First-principles data

an O vacancy with 2 N in place of 2 O beside it near the interface of amorphous Al2O3 on amorphous InGaZnO4, 0.6 Å into the amorphous Al2O3 from interface 1 by r2SCAN meta-GGA (remark: one site in one model; a lower structure may be missing; a nearby site is lower; a lower state of another sort isn't counted; the defect moves or rebonds away from this site; includes a wider rearrangement of the stack; not checked against measurements) -> ΔE$_{pass}$ vs. gas-phase N$_2$ and O$_2$ molecules, negative if exothermic, E$_F$ at the mid-gap of a-InGaZnO$_4$ 9.21 eV
a-Si$_3$N$_4$ surface at coverages of 4.3 nm⁻² for NH$_2$ and 4.3 nm⁻² for NH, C atom (bonded to 2 H, N and C) of intact adsorbed BuNH2, surface coverage 0.86 nm⁻² by HSE06 ΔSCF on r2SCAN+rVV10 geometries (remark: its lab check passed, but had no case like this; one small patch, and a learned potential made the glass; the surface is metastable, as it has a lower form; a bond of the surface opens) -> C 1s core-electron binding energy (CEBE) from the adsorbate-free substrate's vacuum level on a scale anchored to one measured line 291.10 eV
low-density a-InGaZnO$_4$ model with ρ = 5.53 g·cm⁻³, H atom (neighbours Zn at 1.64 Å (which has 1 O), Ga at 1.70 Å (3 O); nearest O at 2.54 and 2.77 Å) at an O vacancy holding one H (charge -1; as H on metal; the missing O was bonded to 1 Ga and 2 Zn; nearest metals Zn at 1.8 Å, Zn at 2.5 Å, Ga at 2.7 Å, Zn at 3.4 Å and Ga at 3.8 Å) by LAK on r2SCAN geometries (remark: such values missed their lab check, which had only other elements; a learned potential made the glass; metals trap two of the electrons, and in HSE06 such forms are almost never as stable as charge +1) -> nuclear quadrupole coupling constant C_Q of ²H 0.059 MHz, η$_Q$ 0.70
free-standing HfO$_2$ slab (parent phase: polar orthorhombic Pca21, orientation: (100), cation layers: 12), bulk polarization along c, pristine surfaces by LDA on r2SCAN+rVV10 geometries (remark: not checked against measurements) -> surface formation energy (mean of both faces) 1.92 J m⁻², E − E(bulk monoclinic P21/c) 300.6 meV per cation, bulk energy difference ΔE, parent phase minus monoclinic (P21/c) phase 48.6 meV per cation, size of the vacuum-level shift from one face to the other 0.00 eV